InAl₅P₃As₃ (P3m1) by DFT (r2SCAN) → density of electronic states g(E) within roughly 0.4 eV on either side of the Fermi level 0.197 states/eV per atom
ZrSe2 (P4/nmm), As substituting for Se (8-fold site), 1 in 16 by DFT-PBEsol (remark: doubtful: it relaxed to a cell whose proportions differ from the given one's by over 8%) → density of electronic states g(E) within roughly 0.4 eV on either side of the Fermi level 0.537 states/eV per atom
Ca₂PdZn₇ (P-4m2) by r2SCAN+SOC (remark: doubtful) → density of electronic states g(E) within roughly 0.4 eV on either side of the Fermi level 0.373 states/eV per atom
MgZr2As2 (P4/mbm), W substituting for Zr, 1 in 12 by hybrid DFT (HSE06) → density of electronic states g(E) within roughly 0.4 eV on either side of the Fermi level 0.365 states/eV per atom
HfNb₃CN₂ (C2), Mo(Nb) (site 3 of 3), 1 of 15 replaced by DFT (r2SCAN) → density of electronic states g(E) within roughly 0.4 eV on either side of the Fermi level 0.385 states/eV per atom
Zr5Co2Ga (I4/mcm), Cd substituting for Ga, 1 in 4 by DFT (LDA) → density of electronic states g(E) within roughly 0.4 eV on either side of the Fermi level 1.224 states/eV per atom
LuPtSn (P31m), neutral Sn-on-Pt antisite (next to 3 Lu and 6 Sn), 27-atom cell by hybrid DFT (HSE06) → density of electronic states g(E) within roughly 0.4 eV on either side of the Fermi level 0.236 states/eV per atom
Ga₈As₃Sb₅ (P1) by MS-B86bl → density of electronic states g(E) within roughly 0.4 eV on either side of the Fermi level 0.042 states/eV per atom
Yb₅Si₃ (P6₃/mcm) by MS-PBEl → density of electronic states g(E) within roughly 0.4 eV on either side of the Fermi level 0.835 states/eV per atom
Y₄PtCu₃ (Pmm2) by hybrid DFT (HSE06) → density of electronic states g(E) within roughly 0.4 eV on either side of the Fermi level 0.599 states/eV per atom
Pt₅Se₆Te₄ (P3m1) by r2SCAN+D3(BJ)-ATM → density of electronic states g(E) within roughly 0.4 eV on either side of the Fermi level 0.301 states/eV per atom
SrMg4AgZn2 (R-3m), In substituting for Ag, 1 in 4 by MS-B86bl → density of electronic states g(E) within roughly 0.4 eV on either side of the Fermi level 0.422 states/eV per atom
B20 nickel monosilicide (P2₁3), Cd(Si), 1 of 16 replaced by WC → density of electronic states g(E) within roughly 0.4 eV on either side of the Fermi level 0.335 states/eV per atom
Rb2NaHgF6 (Fm-3m) by DFT (r2SCAN) (remark: doubtful: the cells may differ in a second way, such as a distortion that only some of them made, so their differences needn't come from the stated change) → density of electronic states g(E) within roughly 0.4 eV on either side of the Fermi level 0.504 states/eV per atom
CaZnSi (P6₃/mmc) by DFT (r2SCAN) → density of electronic states g(E) within roughly 0.4 eV on either side of the Fermi level 0.233 states/eV per atom
FeCo₂Ga (Fm-3m), Cr(Fe), 25% Cr-doped by DFT (LDA) → density of electronic states g(E) within roughly 0.4 eV on either side of the Fermi level 0.747 states/eV per atom, spin polarisation in the vicinity of the Fermi level 12.02 %, net spin magnetization integrated over the cell 17.94 μB, maximum atom-resolved spin moment 2.691 μB